Computed values

| Compound | Symmetry | System | Theory | Remark | Result |
|---|---|---|---|---|---|
| Te4Zr5 | I4/m | Mn dopant on a Zr site (12-fold site), 1 in 15 | r²SCAN | - | a-axis lattice constant 10.82 angstrom; length of lattice vector c 3.874 angstrom; average bond length at the dopant site (12 nearest neighbors) 3.121 angstrom; per-atom volume change ΔV/V0 -0.981 % |
| Ag14AuBi | Amm2 | neutral Ag vacancy defect (site 5 of 7), 32-atom cell | r²SCAN | - | DOS within ~0.4 eV of EF 0.292 states/eV per atom |
| Bi4Cd4ScZr3 | I-42m | - | vdW-DF-cx | doubtful: it includes the strain energy of another functional's geometry | mixing enthalpy with respect to P4/nmm CdScBi and P4/nmm CdZrBi 14.84 meV per atom |
| N3ScY2 | Immm | - | MACE-MPA-0 (machine-learned potential) | - | bulk modulus K 171 GPa |
| Al8BaCa3 | Cm | neutral Al vacancy defect (site 1 of 6), 36-atom cell | HISS | - | DOS within ~0.4 eV of EF 0.402 states/eV per atom |
| ScIn2AlN4 | R3m | Pb substituting for Al, 1 in 4 | GGA-PBEsol | - | substitution energy 5.55 eV |
| KRbS (100) | Pnma | 12.2 Å film | GGA-PBEsol | - | surface energy σ 0.25 J/m² |
| epsilon-FeSi-type NiSi | - | C dopant on a Si site, 1 in 16 | GGA-PBEsol | - | substitution energy 3.82 eV |
| Mg2SeTe (10-10) | R-3m | 10.4 Å film | HSE | - | electron affinity 3.68 eV |
| NiZnAs | F-43m | neutral Ni-on-As antisite, 24-atom cell, from the pure elements | MACE-MPA-0 (machine-learned potential) | - | defect formation enthalpy ΔHf 1.31 eV |
| C4Ta3Ti3V2 | P3m1 | Hf dopant on a Ta site (site 2 of 3), 1 in 12 | optPBE-vdW | doubtful | net spin magnetic moment per cell 11.52 Bohr magnetons |
| Ag3Mg2O6Pt | - | (010)-oriented slab, about 14 Å thick ({11-20} on the underlying hexagonal axes), with Ca for the outermost Mg | GGA-PBEsol | - | DOS within ~0.2 eV of EF 0.568 states/eV per atom |